Computed values

Sn5Si2Ge7 [R3m], neutral H interstitial, 42-atom cell, from the pure elements by r2SCAN => formation energy 1.86 eV